Calculations on a surface Cu atom (bonded to 7 Cu, and to C of the adsorbate; 0.1 Å above the adsorbate-free surface's top heavy atom; Cu-Cu 2.48 to 2.53 Å, Cu-adsorbate C 1.82 Å) beside the adsorbed product of the step CoCp(CO)2 → Co(C5H5)(CO)* + CO* on bare Cu(110) (coverage 0.93 per nm²) with RPBE ΔSCF on r2SCAN+rVV10 geometries (remark: its lab check passed, but had no case like this; the product may have lower forms) yield a Cu 2p3/2 binding energy (referenced to the Fermi level, calibrated to one measured line) of 933.34 eV and a XPS chemical shift of Cu 2p3/2 from the substrate component of 0.53 eV.